Computed values

DFT-PBEsol predicts that a (010)-oriented surface of ordered In0.5Al0.5S (space group #46) (13.5 Å film) has a surface formation energy of 0.44 J m-2.

PET-OMat-S (machine-learned potential) predicts that a (110)-oriented surface of CoAsO4 (space group #74) (4.0 Å film) has a surface formation energy of 0.50 J m-2.

AM05 gives a neutral Pd vacancy in LaIrPdGa2 (space group P4/nmm) (30-atom cell, from the pure elements) (remark: doubtful: it includes the strain energy of another functional's geometry) a formation enthalpy of 1.57 eV.

DFT-HSE06 gives a film with its surfaces parallel to the (100) planes of BaPtGa3 (about 11 Å thick, with In for the outermost Ga) a theoretical E_gap of 0.00 eV.

DFT-r2SCAN predicts that ScFe2GeC (space group Cmcm) has a total magnetic moment per atom of 0.44 μB per atom.

PET-MAD-S 1.6 (machine-learned potential) gives ordered Rb2Se0.5Te0.5 (space group #166) (remark: without LO-TO splitting) a highest phonon wavenumber at q = 0 (without LO–TO splitting) of 102 cm-1.

r2SCAN+SOC predicts that the (100) surface of MgLaGa2Al (space group I-4m2) (10.8 Å film) (remark: doubtful: it includes the strain energy of another functional's geometry) has a surface formation energy of 1.11 J m-2.

DFT-PBEsol gives the point defect Ag(Pt) in Ba2PtZn3Ga4 (space group #115) (1 in 4) an energy of substitution of 1.05 eV.

DFT (LDA) gives the point defect Sn(Si)⁰ (site 2 of 2) in SnGe9Si2 (space group #8) (36-atom cell) a theoretical energy gap between occupied and unoccupied states of 0.071 eV.

DFT-PBEsol gives the (110) surface of BaCd (space group Pm-3m) (11.7 Å film) a work function of 2.60 eV.

DFT-HSE06 gives LiAgPbMnCl6 (space group #146) a Voigt–Reuss–Hill shear modulus of 8.45 GPa, an E_VRH of 22.88 GPa, a maximum local spin moment of 4.627 Bohr magnetons, an alloy formation enthalpy from the R-3 parent compounds Ag2PbMnCl6 and Li2PbMnCl6 of 2.790 meV/atom, a Hill-averaged Poisson ratio of 0.354 and a polycrystalline longitudinal elastic wave velocity v_l of 3.132 km/s.

r2SCAN+D4+SOC predicts that a (11-20)-oriented surface of Ba3Au (space group #166) (9.2 Å film) has a work function of 2.35 eV.